SevenNet-0 (machine-learned potential) run on MgAs₂ (I4₁22, no. 98) finished: shear modulus (VRH average) = 9.09 GPa, VRH Young's modulus = 24.78 GPa, stiffness matrix element C11 = 39.25 GPa, stiffness matrix element C12 = 25.95 GPa, stiffness matrix element C13 = 22.70 GPa, stiffness matrix element C33 = 50.38 GPa
r2SCAN run on LuScSi2O7 (C2) finished: shear modulus (VRH average) = 71.96 GPa, VRH Young's modulus = 188.6 GPa, Γ-point frequency of the computational cell's topmost phonon branch = 1113 1/cm, ΔE_mix vs. C2/m Sc₂Si₂O₇ and C2/m Lu₂Si₂O₇ = 0.443 meV per atom, Poisson's ratio (Voigt–Reuss–Hill average) = 0.311, polycrystalline P-wave velocity = 7.338 km/s
SevenNet-l3i5 (machine-learned potential) run on CsCaAs (P4/nmm, no. 129) finished: shear modulus (VRH average) = 6.62 GPa, VRH Young's modulus = 16.27 GPa, stiffness matrix element C11 = 32.02 GPa, stiffness matrix element C12 = 9.46 GPa, stiffness matrix element C13 = 7.62 GPa, stiffness matrix element C33 = 6.73 GPa
PET-OMat-S+D3(BJ) (machine-learned potential) run on Li₃ClI₂ (Imm2, no. 44) finished: shear modulus (VRH average) = 6.36 GPa, VRH Young's modulus = 17.25 GPa, Poisson's ratio (Voigt–Reuss–Hill average) = 0.357, polycrystalline P-wave velocity = 2.975 km/s, transverse acoustic velocity vT in polycrystalline form = 1.404 km/s, elastic-constant Debye temperature TD = 157.6 K